## reaction H2* + I* → HI* + H* on Al-terminated D023-ZrAl3(110)
optB88-vdW//rev-vdW-DF2 results
remark: the same calculation in rev-vdW-DF2 missed its lab check
Ea relative to separately adsorbed reactants: 1.61 eV

## Zr(CH3)2* + H* → Zr(CH3)* + CH4* at the Si-terminated (021) facet of ZrSi2, Miller indices referred to axes c < a < b
RPBE//rev-vdW-DF2 results
remark: the saddle is only one stage's, and another may be higher; DFT didn't follow the whole path
Ea relative to separately adsorbed reactants: 0.97 eV